Computed values

Task: estimate the HSE06+D3(BJ) result for Zr3S3Se2Te (P3m1, no. 156) (+1.6% equibiaxial strain in (0001)).
Answer: density of states within about 0.2 eV of the Fermi level 0.118 states/eV per atom

Task: estimate the r²SCAN result for Pd2AuCuSn4 (P-3m1, no. 164) (remark: doubtful).
Answer: density of states within about 0.2 eV of the Fermi level 0.355 states/eV per atom

Task: estimate the HSE result for SrTiH4 (R-3m, no. 166).
Answer: density of states within about 0.2 eV of the Fermi level 0.189 states/eV per atom, shear modulus (Hill average) 44.04 GPa, Young's modulus (Hill average) 110.1 GPa, elastic constant C11 116.4 GPa, elastic constant C12 46.32 GPa and elastic constant C13 40.29 GPa

Q: What does HSE give for Fe3PtNi2 (P3m1)?
A: The density of states within about 0.2 eV of the Fermi level is 0.403 states/eV per atom, the spin polarisation near the Fermi level is -42.21 % and the largest spin moment on one atom is 3.250 μB.

Q: What does GGA-PBEsol give for Fe5RuPd4 (Cmmm, no. 65) (ε_biax = -3% in the (100) plane, all other strains zero)?
A: The density of states within about 0.2 eV of the Fermi level is 0.893 states/eV per atom, the spin polarisation near the Fermi level is -8.06 %, the largest spin moment on one atom is 2.772 μB and the mean in-plane stress, positive in tension is -16.13 GPa.

Q: What does GGA-PBEsol give for RhCoHgAl (F-43m)?
A: The density of states within about 0.2 eV of the Fermi level is 0.692 states/eV per atom, the mean Fermi velocity is 3.143 10⁵ m/s, the spin polarisation near the Fermi level is -29.97 %, the shear modulus (Hill average) is 41.70 GPa, the Young's modulus (Hill average) is 116.3 GPa and the elastic constant C11 is 221.0 GPa.

Q: What does GGA-PBEsol give for Hg3RbNa2BiAs (P3m1)?
A: The density of states within about 0.2 eV of the Fermi level is 0.337 states/eV per atom.

Q: What does LDA (VWN) give for Mn3Al2Sn (Cmmm)?
A: The density of states within about 0.2 eV of the Fermi level is 0.620 states/eV per atom, the spin polarisation near the Fermi level is -44.82 % and the largest spin moment on one atom is 2.244 μB.

Task: estimate the rMS-RPBEl result for Ti3Co2Au3 (P-62m, no. 189) (at 8 GPa).
Answer: density of states within about 0.2 eV of the Fermi level 0.682 states/eV per atom

Q: What does rev-vdW-DF2 give for Ca5PdAg4 (P4/mmm, no. 123) (+1% strain along the [100] axis, no transverse cell relaxation)?
A: The density of states within about 0.2 eV of the Fermi level is 0.600 states/eV per atom.

Q: What does r²SCAN give for V2WAl (P42/mmc)?
A: The density of states within about 0.2 eV of the Fermi level is 1.010 states/eV per atom.

Q: What does mBEEF give for Mg2LuWO6 (R3, no. 146)?
A: The density of states within about 0.2 eV of the Fermi level is 0.812 states/eV per atom.

Q: What does HSE give for DyNi2Pb (Fm-3m, no. 225)?
A: The density of states within about 0.2 eV of the Fermi level is 1.306 states/eV per atom, the spin polarisation near the Fermi level is -78.27 % and the largest spin moment on one atom is 5.142 μB.

Q: What does GGA-PBEsol give for Ru2CoNiAl4 (P4mm)?
A: The density of states within about 0.2 eV of the Fermi level is 0.557 states/eV per atom, the shear modulus (Hill average) is 109.8 GPa, the Young's modulus (Hill average) is 278.0 GPa, the elastic constant C11 is 300.3 GPa, the elastic constant C12 is 152.1 GPa and the elastic constant C13 is 135.3 GPa.

Q: What does revTPSS give for Ta3NbRu4 (I4/mmm, no. 139) (uniaxial strain ∥ [110]: +1.6%)?
A: The density of states within about 0.2 eV of the Fermi level is 0.858 states/eV per atom.

Task: estimate the r²SCAN result for Cu5Ga (Cmmm).
Answer: density of states within about 0.2 eV of the Fermi level 0.303 states/eV per atom

Q: What does MS1 give for B2 MnPd (Pm-3m, no. 221) (ε_biax = -3% in the (111) plane, all other strains zero) (remark: not the ground state)?
A: The density of states within about 0.2 eV of the Fermi level is 0.506 states/eV per atom, the spin polarisation near the Fermi level is -42.52 %, the largest spin moment on one atom is 4.061 μB, the energy relative to the unstrained cell is 32.67 meV/atom and the mean in-plane stress, positive in tension is -13.16 GPa.
Measurements on unstrained MnPd (CuAuI type, P4/mmm) find an ordered moment of 4.4 μB (for Mn, 298 K, neutron diffraction).

Q: What does WC give for PdNi2AuIn2 (Cmmm, no. 65)?
A: The density of states within about 0.2 eV of the Fermi level is 0.634 states/eV per atom.

Q: What does PBEsol+SOC give for SrPdCuZn (R3m, no. 160)?
A: The density of states within about 0.2 eV of the Fermi level is 0.415 states/eV per atom.

Task: estimate the HSE result for NbZrW2C4 (P2/m) (on the lattice of HfZrW2C4).
Answer: density of states within about 0.2 eV of the Fermi level 0.289 states/eV per atom

Task: estimate the r2SCAN-L result for BaAs3 (C2/m, no. 12).
Answer: density of states within about 0.2 eV of the Fermi level 0.060 states/eV per atom

Task: estimate the r²SCAN result for Ba2CuO2ClBr (I4mm, no. 107).
Answer: density of states within about 0.2 eV of the Fermi level 0.128 states/eV per atom

Q: What does PBEsol+SOC give for PtNi4 (I4/m, no. 87) (ε_biax = +2.4% in the (001) plane, all other strains zero)?
A: The density of states within about 0.2 eV of the Fermi level is 1.640 states/eV per atom, the largest spin moment on one atom is 0.637 μB and the largest orbital moment on one atom, in size is 0.110 μB.

Q: What does r²SCAN give for θ-Al2Cu (I4/mcm, no. 140) (ε_biax = +2.4% in the (100) plane, all other strains zero)?
A: The density of states within about 0.2 eV of the Fermi level is 0.331 states/eV per atom, the energy relative to the unstrained cell is 12.80 meV/atom and the mean in-plane stress, positive in tension is 5.634 GPa.

Q: What does LDA give for HfVCoSi2 (I-4m2, no. 119)?
A: The density of states within about 0.2 eV of the Fermi level is 1.196 states/eV per atom and the largest spin moment on one atom is 0.000 μB.

Q: What does sX-LDA give for Au2In (P63/mmc)?
A: The density of states within about 0.2 eV of the Fermi level is 0.205 states/eV per atom.

Q: What does r²SCAN give for CuZrP2 (P4/nmm, no. 129) (at 1.5 GPa)?
A: The density of states within about 0.2 eV of the Fermi level is 0.309 states/eV per atom.

Task: estimate the HSEsol result for Sc5SeS4 (Immm).
Answer: density of states within about 0.2 eV of the Fermi level 0.418 states/eV per atom

Task: estimate the HSE result for CsRbCu4As2 (Pmm2, no. 25).
Answer: density of states within about 0.2 eV of the Fermi level 0.056 states/eV per atom

Q: What does HSE give for Cd4SSe2Te (P4/mmm, no. 123) (at 1.5 GPa)?
A: The density of states within about 0.2 eV of the Fermi level is 0.058 states/eV per atom.

Q: What does r2SCAN+SOC give for Sc4Ag2HgAl (R-3m)?
A: The density of states within about 0.2 eV of the Fermi level is 0.704 states/eV per atom.

Q: What does HSE give for PtNiAg2Al6 (Amm2, no. 38)?
A: The density of states within about 0.2 eV of the Fermi level is 0.181 states/eV per atom.